m-ZrO2, S_i diffusion, path: the lowest for long-range travel within one plane, charge +2 | DFT-r2SCAN (remark: a rival form or path lies close; not checked against measurements) | activation volume for migration (positive when the barrier increases with pressure) 10.9 Å³ | ∂Em/∂ε_biax in the (001) plane, tensile strain positive -55 meV/% | slope of the hopping barrier versus tensile strain for uniaxial loading along [100] 37 meV/%
alpha-quartz GeO2 [P3121, trigonal], Sb_i diffusion, path: the lowest for long-range travel along one line, charge +3 | DFT-r2SCAN (remark: a rival form or path lies close; not checked against measurements) | activation volume for migration (positive when the barrier increases with pressure) 3.9 Å³ | ∂Em/∂ε_biax in the (001) plane, tensile strain positive -27 meV/% | (∂Em/∂ε)_min over orientations, uniaxial stress along [100], tension positive -24 meV/% | upper limit over orientations of the slope of hopping barrier versus tensile strain, uniaxial loading along [100] 0 meV/%
theta-Al2O3, Al-vacancy-assisted migration of Al-site Y, path: the lowest for long-range travel along one line, charge -3 | DFT-HSE06 (remark: a rival form or path lies close; not checked against measurements) | activation volume for migration (positive when the barrier increases with pressure) 2.5 Å³ | ∂Em/∂ε_biax in the (001) plane, tensile strain positive -39 meV/% | slope of the hopping barrier versus tensile strain for uniaxial loading along [100] 246 meV/%